Nd4PO4I (Cmcm, no. 63)
functional: DFT (r2SCAN)
mass density: 6.12 g/cm³
decomposition energy ΔE<sub>d</sub> (compound minus competing phases): 94 meV/atom

LaNiSi (P4/nmm)
functional: r2SCAN+rVV10
mass density: 6.30 g/cm³
decomposition energy ΔE<sub>d</sub> (compound minus competing phases): -8 meV/atom
E<sub>coh</sub> per atom: 5.38 eV per atom
electronic density of states at the Fermi level N(E<sub>F</sub>): 0.68 per eV per atom

ThCr2Si2-type Ir<sub>2</sub>Si<sub>2</sub>Tb
functional: DFT (r2SCAN)
mass density: 12.14 g/cm³
decomposition energy ΔE<sub>d</sub> (compound minus competing phases): -95 meV/atom
electronic density of states at the Fermi level N(E<sub>F</sub>): 0.36 per eV per atom

Zr5Pt3 (P63/mcm)
functional: DFT (r2SCAN)
mass density: 10.86 g/cm³
decomposition energy ΔE<sub>d</sub> (compound minus competing phases): 16 meV/atom
E<sub>coh</sub> per atom: 6.59 eV per atom
electronic density of states at the Fermi level N(E<sub>F</sub>): 0.97 per eV per atom